DFT results

When the reaction Al(Cp)* → Al* + (Cp)* on Al/Rh-terminated RhAl(110) is calculated with r2SCAN+rVV10//rev-vdW-DF2 (remark: this method puts whole depositions too far uphill), the reaction energy (each species adsorbed separately) is 0.79 eV.
When nickel diffusing along a symmetric Σ3 (111)[1-10] tilt boundary in FCC aluminum is calculated with RPBE (remark: the same calculation in r2SCAN missed its lab check), the migration barrier of the pair of substitutional Ni and a vacancy on Al sites (along [1-10]) is 0.80 eV, the migration barrier of the pair of substitutional Ni and a vacancy on Al sites (along [11-2]) is 0.80 eV, the migration barrier of the Ni interstitial or interstitialcy (along [1-10]) is 0.57 eV and the migration barrier of the Ni interstitial or interstitialcy (along [11-2]) is 0.57 eV.
When the reaction PH3(g) → PH2* + H* (dissociative adsorption) at the two atoms of one dimer (bare Si and bare Si) on clean 2×1-reconstructed Si(001) surface with one Sn atom at the nearest like surface site to which the reaction site is not bonded (periodic surface cell, 2.36 nm²) is calculated with HSE06-D3(BJ)//r2SCAN+rVV10 (remark: not checked against measurements), the reaction energy (from the separated reactants to the product) is -2.38 eV.
When substitutional Co on the Se site in freestanding 2H-MoSe<sub>2</sub> monolayer is calculated with hybrid DFT (HSE06) (remark: such sites, shapes and spins missed their lab check), the Bader charge of the Co atom (charge -1) is 0.25 e.
We ran DFT-PBEsol on tetragonal Pd<sub>5</sub>TlSe in P4/mmm, #123 (DFT-r2SCAN optimised crystal structure) and found that its product ρλ of resistivity and mean free path (constant mean free path, along a) is 18.9 ×10⁻¹⁶ Ω m², its product ρλ of resistivity and mean free path (constant mean free path, along c) is 18.8 ×10⁻¹⁶ Ω m² and its product ρλ of resistivity and mean free path (constant mean free path, from the conductivity's mean over directions) is 18.9 ×10⁻¹⁶ Ω m².
We ran ωB97M-V/C-PCM//B3LYP-D4 on the aqueous cleavage of the Hf-O bond of Hf(OH)3-OY(OH)2(H2O) (a cluster model of doped or mixed HfO2) by OH⁻ (microsolvated by 3 additional H2O, c(etchant) = 1 mol/L, bond hydrolysis) (remark: this method missed its lab check; the metal has fewer neighbors than in many solids, so may react far more easily than its film; the metal may hold too few waters; ωB97M-V's barriers on metals are below measured ones; forms with a further bridge, which can be much lower, were left out) and found that its Gibbs energy barrier at 25 °C (largest rise from the reactants or any minimum reached first) is 80.6 kJ/mol and its log10 of the Eyring rate per bond in s⁻¹ (25 °C, 1 mol/L of etchant) is -1.3.
When a single Pt adatom on monolayer h-BN (before reaction with the surface) is calculated with DFT-PBEsol (remark: the same calculation in r2SCAN+rVV10 missed its lab check; the program warned about an electronic state), the binding energy against the free atom (positive if bound) is 2.10 eV.
We ran HSE06 + Boltzmann transport with a constant mean free path on orthorhombic NbRhSi in Pnma, #62 (r2SCAN cell and atomic positions, with c > a > b) (remark: the same calculation in r2SCAN missed its lab check; the mean Hall coefficient's sign depends on the scattering that is assumed) and found that its ordinary weak-field Hall coefficient at 295 K (negative if electron-like) (field along a) is 5.27 ×10⁻¹⁰ m³/C, its ordinary weak-field Hall coefficient at 295 K (negative if electron-like) (field along b) is 9.66 ×10⁻¹⁰ m³/C, its ordinary weak-field Hall coefficient at 295 K (negative if electron-like) (field along c) is -6.61 ×10⁻¹⁰ m³/C and its ordinary weak-field Hall coefficient at 295 K (negative if electron-like) (averaged over directions) is 2.77 ×10⁻¹⁰ m³/C.
We ran PBEsol ΔSCF on r2SCAN+rVV10 geometries on a C atom (in CHCl2HfO2; bonded to H and 2 O) of the adsorbed product of the step O-HfCl3* + HCOOH → O-HfCl2(O2CH)* + HCl (earlier: HfCl4 binds at O-H and loses Cl as HCl) on silanol-terminated SiO<sub>2</sub> (α-cristobalite, (101) face) with 4.9 single ≡Si–OH sites per nm² (areal coverage of 0.61 per square nanometer) (remark: its lab check passed, but had no case like this; the product may have lower forms; less sure, as electrons probably drifted into a level that the hole pulls down) and found that its core-level C 1s binding energy (from the vacuum level of the adsorbate-free surface, calibrated to one measured line) is 294.87 eV.
When a C atom (bonded to 3 H and Ga; one of 3 alike) of intact adsorbed GaMe3 on OH/H-terminated Si(100)-(2×1) (one of each per dimer, all OH on the same side of the dimer row) (areal coverage of 0.85 per square nanometer) is calculated with HSE06 ΔSCF on r2SCAN+rVV10 geometries (remark: not checked against measurements), the core-level C 1s binding-energy shift (relative to C bonded to 3 H and Ga in gaseous GaMe3) is -1.96 eV.
We ran hybrid DFT (HSE06) on the N_O defect in a-In-Ga-Zn-O with a cation ratio of In:Ga:Zn = 2:1:1 (in place of an O atom that had two Ga neighbors at 1.83 and 1.88 Å and one In neighbor at 2.12 Å) (remark: a learned potential made the glass; not checked against measurements, and a related check on crystals missed; a single hole may be bound too weakly; one site in one model) and found that its effective correlation energy U is -0.26 eV.
We ran harmonic transition-state theory on RPBE//rev-vdW-DF2 on the reaction Mo(CH3NCH2)(N(CH3)2)* → Mo(N(CH3)2)* + CH3NCH2* on Si-terminated hexagonal MoSi2(10-11) (remark: only an estimate, as no saddle converged) and found that its log10 of the forward rate constant in s⁻¹ (200 °C) is 11.7, its log10 of the forward rate constant in s⁻¹ (300 °C) is 11.8, its log10 of the forward rate constant in s⁻¹ (400 °C) is 11.9 and its log10 of the backward rate constant in s⁻¹ (300 °C, per site at unit coverages) is 9.3.
We ran DFT (r2SCAN) on Ti substitution for Cu at the (101)[010] symmetric tilt GB in CuAl<sub>2</sub> (θ phase) (1 solute atom per 0.92 nm²) (remark: not checked against measurements; a lower structure of the clean boundary exists) and found that its Rice-Wang change in the work of separation per solute atom (negative if embrittling) (solute left where the cleavage finds it) is 0.03 eV, its change in the work of separation per area (solute left where the cleavage finds it) is 0.01 J/m² and its free-surface segregation energy from a substitutional site in bulk CuAl2 (negative if bound) (solute left where the cleavage finds it) is -0.40 eV.
When CH2CHOH adsorbed on Ir(111) is calculated with rev-vdW-DF2 (remark: this method missed its lab check), the adsorption energy (negative if bound) is -1.53 eV and the formation energy (against CH4(g), H2O(g) and H2(g)) is 1.43 eV.
We ran PBE0-D3(BJ)/SMD//B3LYP-D4 on the reaction of H<sub>2</sub>O with B(OH)<sub>2</sub>(NHSiH<sub>3</sub>) in water to give SiH<sub>3</sub>(NH<sub>2</sub>) and B(OH)<sub>3</sub> (in pure water, 1 M undissociated molecules, continuum solvation only) (remark: checked against only a few measurements) and found that its Gibbs energy of reaction at 25 °C is -25.3 kJ/mol.
We ran HSE06-D3//r2SCAN+rVV10 on Hf(MeCp)2Me(OMe) adsorbed on amorphous Si3N4 with 4.3 NH2 and 4.3 NH per nm² (coverage 0.43 per nm², intact) (remark: not checked against measurements; one small patch, and a learned potential made the glass; the surface is metastable, as it has a lower form) and found that its adsorption energy (negative if bound) is -1.15 eV.
When the gas-phase reaction AlMe2Et → AlMe2 + Et is calculated with CCSD(T)//PBE0-D3(BJ) (remark: not checked against measurements), the bond dissociation enthalpy at 298 K is 321.8 kJ/mol.
When Si–C bond hydrolysis of the low-k SiCOH model cluster Si(CH<sub>3</sub>)<sub>2</sub>(OH)-CH<sub>3</sub> in liquid water (3 further explicit waters, in pure water, dissociative path) is calculated with ωB97M-V/C-PCM//B3LYP-D4 (remark: this method missed its lab check; the change with temperature is unreliable), the log10 of the Eyring rate per bond in s⁻¹ (80 °C, in pure water) is -20.1 and the log10 of the Eyring rate per bond in s⁻¹ (160 °C, in pure water) is -15.6.
When an O atom (bonded to 2 In and 2 Zn; 3.56 Å from the defect) at an O vacancy holding one H (charge +1; as H on metal; the missing O was bonded to 1 In and 3 Zn; nearest metals Zn at 1.7 Å, In at 2.2 Å, Zn at 2.4 Å, Zn at 2.5 Å and In at 3.3 Å) in amorphous In-Zn-O with In:Zn = 1:1 is calculated with DFT (r2SCAN) (remark: such values missed their lab check; a learned potential made the glass), the quadrupole coupling C_Q of ¹⁷O is 2.61 MHz and the field-gradient asymmetry η is 0.02.
We ran DFT (r2SCAN) on an O atom (neighbours Zn at 1.98 Å (which has 4 O), Zn at 2.00 Å (5 O), In at 2.07 Å (5 O), In at 2.29 Å (4 O); 2.69 Å from the defect) at interstitial H (charge -1; as H on metal; nearest metals In at 1.8 Å, In at 2.9 Å, Zn at 3.3 Å, In at 3.4 Å and Zn at 3.5 Å) in InGaZnO<sub>4</sub> in a low-density amorphous state at 5.24 g/cm³ (remark: such values missed their lab check; a learned potential made the glass; usually not the lowest form at this charge; the sign means little, as η is near 1) and found that its quadrupole coupling C_Q of ¹⁷O is 2.67 MHz and its field-gradient asymmetry η is 0.98.
When CH2C(C)C(C)CH2 adsorbed on Ru(0001) is calculated with optB88-vdW//rev-vdW-DF2 (remark: the same calculation in rev-vdW-DF2 missed its lab check), the formation energy (against CH4(g) and H2(g)) is 5.50 eV.
When gaseous Nb(NtBu)F3⁺ (doublet, cation of: (tert-butylimido)trifluoroniobium) is calculated with ωB97X-D3(BJ), the zero-point energy is 3.611 eV.
We ran PBEsol on r2SCAN+rVV10 geometries on a 180° ferroelectric domain wall lying in the (21-30) plane of wurtzite Al<sub>0.954</sub>Sc<sub>0.046</sub>N (kinked IDB*, kink spacing 2½ cells, migrating by kink motion, single random configuration of 216 sites) (remark: not checked against measurements) and found that its wall energy is 254 mJ/m².
When gaseous VO (name: vanadium monoxide) is calculated with r2SCAN-D4//ωB97X-D3(BJ), the adiabatic ionization energy is 7.60 eV.